Computed values

Al2As2GaP (0 0 1) surface (Immm, No. 71), 17.0-Å-thick slab; r2SCAN+D3(BJ); electron work function: 4.8 eV
Mn3P (1 0 0) surface (I-4, No. 82), 8.8-Å-thick slab; hybrid DFT (HSE06) (remark: doubtful); electron work function: 4.0 eV
MoRuAl4 (Cmmm), (010) surface, 8.5 Å film; DFT (PBEsol); electron work function: 3.8 eV
GaRhZn2 (11-20) surface (P63/mmc, No. 194), 10.4-Å-thick slab; hybrid DFT (HSE06); electron work function: 4.5 eV
Co4Ga3V, (100)-oriented film, thickness ≈ 8 Å, indexed as {110} in the underlying cubic cell, Cu substituted for the outermost Co; DFT (PBEsol); electron work function: 4.7 eV
TiVRuSn (F-43m), (110) surface, 6.7 Å film; HSE12s; electron work function: 4.4 eV
Ge2Pd2Pt (0 1 0) surface (Cmc21, No. 36), 13.6-Å-thick slab; hybrid DFT (HSE06); electron work function: 4.6 eV
Zr3Fe2Cu, (110) film, about 9 Å thick; WC; electron work function: 3.5 eV